Simulation summary

transition-state theory on rev-vdW-DF2//r²SCAN+rVV10 gives the reaction O-Ni(acac)* + H2 → O-NiH* + Hacac (co-reactant's ligand exchange; following O-H* + Ni(acac)2 → O-Ni(acac)* + Hacac; the grafted Ni is bonded to one O and one OH of the surface) on alpha-cristobalite SiO₂ (101) surface, single silanol coverage 4.9 /nm² (1.63 nm² cell) (remark: r2SCAN+rVV10 missed its lab check on barriers; the products lie above the transition state) a log rate (base 10, s⁻¹ per free site) with the gas at 1 Torr as the initial state, at 100 °C of -14.2, a log rate (base 10, s⁻¹ per free site) with the gas at 1 Torr as the initial state, at 200 °C of -10.5, a log rate (base 10, s⁻¹ per free site) with the gas at 1 Torr as the initial state, at 300 °C of -8.0 and a log rate (base 10, s⁻¹ per free site) with the gas at 1 Torr as the initial state, at 400 °C of -6.3.